Calculated properties

DFT (r2SCAN) predicts that the substitutional-interstitial Cu-C pair (Cu on the Mo site) in cubic Mo in Im$\bar{3}$m (108-site cell, d$_{pair}$ = 2.10 Å, 4 host neighbors in common, CN(C–Mo) = 5) (remark: not checked against measurements; the interaction reaches far, so further shells and periodic images may matter) has a binding energy of the complex (positive if association is favoured) of -0.073 eV.